{"compound": "α-quartz silicon(IV) oxide", "space_group": "P3221", "system": "As–N complex (As_Si–N_O)", "method": "HSE06", "remark": "the host may rearrange around As_Si–N_O(-2)", "metastable (-1/-2) level relative to the valence band maximum [eV]": 5.60, "metastable (-1/-2) level's depth below the conduction band minimum [eV]": 2.19}
{"compound": "SiGe", "system": "Sn migration by the interstitial mechanism, ordered zinc-blende, charge +2", "method": "RPA+ on r²SCAN's orbitals", "remark": "In r2SCAN, at the highest saddle, a mostly empty level lies below the host's valence edge, so the defect may not quite hold this charge there; At the highest saddle the closed shell isn't the lowest electronic state; r2SCAN's gap at that k-point is only 0.16 eV in one structure, and the RPA is unsure at small gaps", "three-dimensional diffusion barrier [eV]": 1.56}
{"compound": "Sr3MgPtO6", "space_group": "R-3c", "system": "Sr vacancy", "method": "r²SCAN with HSE06 band edges", "remark": "further charges may be stable", "(-1/-2) level relative to the valence band maximum [eV]": 1.16, "(-1/-2) level's depth below the conduction band minimum [eV]": 3.33}
{"compound": "YP5O14", "space_group": "C2/c", "system": "interstitial O", "method": "r²SCAN with HSE06 band edges", "(-1/-2) level relative to the valence band maximum [eV]": 2.87, "(-1/-2) level's depth below the conduction band minimum [eV]": 4.62}
{"compound": "GeSiS4", "space_group": "I-4", "system": "Mn incorporated on the Ge sublattice", "method": "r²SCAN with HSE06 band edges", "N_unpaired (q = +1)": 2, "N_unpaired (q = 0)": 3, "N_unpaired (q = -1)": 4, "N_unpaired (q = -2)": 5}
{"compound": "Cu3PSe2S2", "space_group": "Pmn21", "system": "N incorporated on the S sublattice", "method": "r²SCAN with HSE06 band edges", "(0/-1) level relative to the valence band maximum [eV]": 0.06, "(0/-1) level's depth below the conduction band minimum [eV]": 1.51}
{"compound": "lutetium oxide bromide (LuOBr)", "space_group": "P4/nmm", "system": "(001)-oriented surface, terminated by Br over Lu", "method": "r²SCAN+rVV10", "calculated band gap at the surface [eV]": 4.72}
{"compound": "rocksalt rubidium hydride", "space_group": "Fm-3m", "method": "r²SCAN+rVV10 with HSE06 band edges", "p-type pinning level above the valence band edge [eV]": 1.92, "n-type doping limit below the CBM [eV]": 0.00}
{"compound": "ordered inverse spinel magnesium orthostannate", "space_group": "P4122", "system": "(110)-oriented surface, terminated by half a layer of Mg over MgO2", "method": "r2SCAN", "γ_surf [J/m²]": 1.38}
{"compound": "MgCd3Te4", "space_group": "I-42m", "system": "neutral Te vacancy, Te-rich", "method": "r²SCAN+rVV10", "E_f (unrelaxed) [eV]": 3.95, "change in net magnetic moment [Bohr magnetons]": 0.0}
{"compound": "Sc2TeSe2", "space_group": "Immm", "system": "Te interstitial, in the growth that favours it most", "method": "r²SCAN+rVV10 with HSE06 band edges", "E_form at the VBM (q = +2) [eV]": 1.39, "E_form at the VBM (q = +1) [eV]": 1.08, "E_form at the VBM (q = 0) [eV]": 0.95, "E_form at the VBM (q = -1) [eV]": 2.12, "E_form at the VBM (q = -2) [eV]": 3.44}
{"compound": "double perovskite LiLa2SbO6", "system": "(10-1)-oriented surface, terminated by O over O, from the bulk band edges", "method": "HSE06", "valence band maximum below the vacuum level [eV]": 7.11}